Calculated properties

Compound & Symmetry & Theory & Calculated direct gap Eg^dir [eV] & Calculated Eg (with SOC) [eV] & Mass per unit volume [g/cc] & Energy above the convex hull of competing phases [meV per atom] \\
\hline
HgTa4O11 & #46 & HSEsol & 4.68 & 4.56 & 9.34 & 6 \\